| formula | case | method | remark | quadrupole coupling C_Q of ¹⁷O [MHz] |
|---|---|---|---|---|
| InGaZnO4 (amorphous, low density, 5.53 g/cm³) | O atom (bonded to 1 In, 1 Ga and 1 Zn; 2.78 Å from the defect) at interstitial H (charge -1; as H on metal; nearest metals Zn at 1.6 Å, Zn at 1.7 Å, Zn at 2.5 Å, Zn at 2.9 Å and Zn at 3.1 Å) | HSE06 on r2SCAN geometries | such values missed their lab check; a learned potential made the glass; usually not the lowest form at this charge; includes a lasting rearrangement of the glass | 4.83 |